DFT results

Si(001)-(2×1) surface terminated with hydrogen except at the reaction site, band of the Si-Cl stretch of Cl bonded to Si (mixed with the motion of the slab's own bonds; one mode per cell) at the reacting site before the step Cl* + H* → HCl(g) (with both atoms from the first of two neighbouring top atoms that aren't dimerised (SiH-Cl and SiH-H); each site atom also has an outer H), 2.4 nm² cell by PBEsol → mean length of the stretching bonds 2.078 Å
gas-phase dissociative ionization e⁻ + SiMe3(OEt) → SiMe2(OEt) + CH3⁺ + 2 e⁻ by CCSD(T)//ωB97X-D3(BJ) (remark: not checked against measurements) → thermochemical threshold energy at 0 K 13.79 eV
borophosphosilicate glass (Si28B6P4O75, B:P:Si = 3:2:14), reaction B-O + HCl → B-Cl + H-O of one molecule with one B-O bond, at one 1.35 Å bond picked as typical, with the attacked B bonded to 3 O, and the leaving O to 1 B and 1 Si at an angle of 142° to the bond by r2SCAN on r2SCAN+rVV10 geometries (remark: the same calculation in r2SCAN+rVV10 missed its lab check on reaction energies; the glass is a bond-switching model) → reaction energy (from the free gas and the empty glass, negative if favourable) 0.77 eV
a-InGaO (In:Ga = 1:5), O atom (neighbours Ga at 1.82 Å (which has 4 O), Ga at 1.83 Å (4 O), In at 2.14 Å (4 O); 5.56 Å from the defect) at an O vacancy holding one H (charge 0; as H on metal; the missing O was bonded to 1 In and 2 Ga; nearest metals Ga at 1.8 Å, In at 2.1 Å, Ga at 2.7 Å, Ga at 3.5 Å and Ga at 3.6 Å) by r2SCAN (remark: not checked against measurements; a learned potential made the glass; it may ionize in a larger cell; this form is never the stable one in HSE06) → isotropic ¹⁷O hyperfine coupling -160 MHz, principal ¹⁷O hyperfine value (smallest in size) -155 MHz, principal ¹⁷O hyperfine value (middle in size) -155 MHz, principal ¹⁷O hyperfine value (largest in size) -170 MHz